According to SCAN+rVV10, Li2Ba2BiAs (No. 187) has an E_form of -1.04 eV atom⁻¹.
At the WC level, SC16 GaAs (Pa-3) (remark: doubtful: it includes the strain energy of another functional's geometry) shows an E_form of -0.19 eV atom⁻¹. Experiment gives GaAs (F-43m) a formation enthalpy of -17 kcal/mol (298 K).
At the PET-OMAD-S (machine-learned potential) level, KBr3 (P-1) shows an E_form of -1.05 eV atom⁻¹.
According to MACE-MPA-0 (machine-learned potential), Nb2PdNiZn2In2 (P-4m2) (remark: doubtful: it relaxed to a cell whose proportions differ from the given one's by over 8%) has an E_form of -0.03 eV atom⁻¹.
At the MACE-MPA-0 (machine-learned potential) level, ordered Cd0.25Zn0.75Se (No. 25) shows an E_form of -0.69 eV atom⁻¹.
According to PET-OMat-S (machine-learned potential), Au5Ge (No. 12) has an E_form of 0.03 eV atom⁻¹.
At the HSE06 level, ordered Rb0.5Li0.5O3 (No. 12) shows an E_form of -0.22 eV atom⁻¹.
At the r2SCAN+SOC level, In4NP2Sb (No. 156) shows an E_form of -0.06 eV atom⁻¹.
At the PBEsol level, Tl4InP3S3 (Pmm2) shows an E_form of 0.01 eV atom⁻¹.
At the r2SCAN level, Ta2Mo4CrWN4 (No. 107) shows an E_form of -0.60 eV atom⁻¹.
At the PBEsol level, Cd3HgBe2Te6 (No. 156) shows an E_form of -0.25 eV atom⁻¹.
According to PET-MAD-S 1.6 (machine-learned potential), Ti8CuRuRh2 (No. 139) has an E_form of -0.51 eV atom⁻¹.
According to MS-PBEl, CaNiPd (No. 74) (remark: doubtful: it includes the strain energy of another functional's geometry) has an E_form of -0.37 eV atom⁻¹.
At the OFR2 level, RbSbTe2 (No. 160) shows an E_form of -0.55 eV atom⁻¹.
At the PBEsol level, Zr4Ga3Si5 (No. 8) shows an E_form of -0.67 eV atom⁻¹.
At the r2SCAN level, HgCaC4N4S4 (No. 82) shows an E_form of -0.18 eV atom⁻¹.
At the vdW-DF3-opt2 level, Li2BaCaSb2 (No. 164) shows an E_form of -1.01 eV atom⁻¹.
At the rev-vdW-DF2 level, CaBiN (No. 59) shows an E_form of -0.54 eV atom⁻¹.
At the PBEsol level, Cs3NbSeTe3 (No. 160) shows an E_form of -0.86 eV atom⁻¹.
According to PET-OMat-S (machine-learned potential), Zr3MoRh2 (No. 123) has an E_form of -0.57 eV atom⁻¹.
At the PET-OMat-S (machine-learned potential) level, W3Rh (No. 71) shows an E_form of 0.14 eV atom⁻¹.
At the MACE-MPA-0 (machine-learned potential) level, Li5PS (No. 123) shows an E_form of -0.93 eV atom⁻¹.
According to optPBE-vdW, Nb2W2CN3 (P3m1) (remark: doubtful: it includes the strain energy of another functional's geometry) has an E_form of -0.69 eV atom⁻¹.
According to PBEsol, RbGaSbH (P3m1) has an E_form of -0.33 eV atom⁻¹.